According to r2SCAN+rVV10, a freestanding (110)-oriented ZrO2 thin film 8 cation layers thick, cut from the ferroelectric orthorhombic Pca2_1 phase (polar axis c, with 5 H2O taken up on each face per 37 Å² cell) (remark: not checked against measurements; some molecules are loosely bound and turn easily; sensitive to the arrangement of H; the k-mesh can miss a band edge) has an electron affinity from the bulk CBM, averaged over both surfaces of 1.38 eV.
According to one-shot HSE06 on r2SCAN+rVV10 orbitals and geometries, a vacuum-separated Hf0.5Zr0.5O2 (-111) slab containing 5 cation layers and constructed from the monoclinic structure (space group P21/c) (Hf and Zr in alternate planes, bare) (remark: not checked against measurements; the k-mesh can miss a band edge) has an electron affinity from the bulk CBM, averaged over both surfaces of 2.50 eV.
According to HSE06 on r2SCAN+rVV10 geometries, a free-standing (-101) film of 8 cation layers cut from monoclinic (P21/c) HfO2 (at -1.5% biaxial strain, bare) (remark: not checked against measurements; the k-mesh can miss a band edge) has an electron affinity from the bulk CBM, averaged over both surfaces of 2.05 eV.